DFT results

crystal & space group & experiment & theory & result \\
\hline
Hf3HgTe6 & R3m & - & r²SCAN+rVV10 & density 8.00 g/cm³; cohesive energy 4.44 eV/atom; states at Fermi level 0.13 per eV per atom \\
rhombohedral germanium(II) telluride & - & density = 6.2 g/cm³ (rhombohedral, low-temperature, experimental density), cohesive energy = 3.05 eV per atom (heats of formation) & r²SCAN+rVV10 & density 6.11 g/cm³; cohesive energy 3.31 eV/atom \\